Computed values

crystal, space group, case, functional, remark, result
NbRh, "P2/m, no. 10", -, r²SCAN, -, density of states within about 0.2 eV of the Fermi energy 0.962 states/eV per atom
IrPdCuGa, F-43m, -1% biaxial strain in the (001) plane, SOGGA, -, "density of states within about 0.2 eV of the Fermi energy 0.349 states/eV per atom; mean carrier speed at the Fermi energy 5.682 10⁵ m/s; energy relative to the unstrained structure 1.387 meV atom⁻¹; average in-plane normal stress (+ tensile, − compressive) -1.657 GPa"
Al4MgPd5, "P4/mmm, no. 123", -, DFT-LDA, -, density of states within about 0.2 eV of the Fermi energy 0.334 states/eV per atom
Sc2AuZn, P4/mmm, -, r2SCAN+SOC, -, density of states within about 0.2 eV of the Fermi energy 0.441 states/eV per atom; mean carrier speed at the Fermi energy 4.176 10⁵ m/s
YZrF6, Fm-3m, +1.5% uniaxial strain along [110], HSE, -, density of states within about 0.2 eV of the Fermi energy 0.494 states/eV per atom; energy relative to the unstrained structure -11.46 meV atom⁻¹; uniaxial stress σ (positive in tension) -1.200 GPa
AuInNi, "F-43m, no. 216", keeping the AuAgIn lattice, HSE, "doubtful: a missing or small moment may come from starting with too little spin, or none", density of states within about 0.2 eV of the Fermi energy 0.499 states/eV per atom; largest atomic spin magnetic moment 0.000 Bohr magnetons
TaTiW6, "Amm2, no. 38", -, LDA (VWN), -, density of states within about 0.2 eV of the Fermi energy 0.569 states/eV per atom
CGe3, "P-3m1, no. 164", keeping the Si3C lattice, GGA-PBEsol, -, density of states within about 0.2 eV of the Fermi energy 0.208 states/eV per atom
BaCoIr2, "R3m, no. 160", -, r²SCAN, -, density of states within about 0.2 eV of the Fermi energy 0.545 states/eV per atom; mean carrier speed at the Fermi energy 3.992 10⁵ m/s; degree of spin polarisation around EF -22.91 %; largest atomic spin magnetic moment 1.885 Bohr magnetons
Sc2Y, "I4/mmm, no. 139", -, SCAN+rVV10, -, density of states within about 0.2 eV of the Fermi energy 1.834 states/eV per atom; mean carrier speed at the Fermi energy 2.335 10⁵ m/s
Ti7Au, P4/mmm, -, GGA-PBEsol, -, density of states within about 0.2 eV of the Fermi energy 1.722 states/eV per atom; Voigt–Reuss–Hill shear modulus 24.60 GPa; E_VRH 69.29 GPa; C11 175.7 GPa; C12 100.6 GPa; C13 114.1 GPa
Ca2PbSb2, Immm, -, DFT-LDA, -, density of states within about 0.2 eV of the Fermi energy 0.363 states/eV per atom; Voigt–Reuss–Hill shear modulus 25.14 GPa; E_VRH 64.03 GPa; Poisson's ratio (Voigt–Reuss–Hill average) 0.274; longitudinal wave speed cL in a polycrystal 3.598 km/s; transverse elastic wave velocity in the polycrystal 2.009 km/s
Hf2PTe2, "R-3m, no. 166", keeping the Hf2PSe2 lattice, rVV10, -, density of states within about 0.2 eV of the Fermi energy 0.361 states/eV per atom
Ga2Ru3Ta, "P4/mmm, no. 123", -, DFT-LDA, doubtful, density of states within about 0.2 eV of the Fermi energy 0.347 states/eV per atom
IrGe2, Pnnm, -, r2SCAN+rVV10, -, density of states within about 0.2 eV of the Fermi energy 0.385 states/eV per atom
Ta3Rh5, Cmmm, +1.6% biaxial strain in the (001) plane, BEEF-vdW, -, "density of states within about 0.2 eV of the Fermi energy 0.849 states/eV per atom; energy relative to the unstrained structure 5.553 meV atom⁻¹; average in-plane normal stress (+ tensile, − compressive) 3.691 GPa"